Computed values

Mg on C's site in Si2CN4 in Aea2 was studied in r²SCAN with HSE06 band edges (remark: an unsure finite-size correction; the host's gap may be too narrow), where its (2+/3+) charge transition level above the VBM equals 1.60 eV and its (2+/3+) charge transition level below the CBM equals 4.17 eV.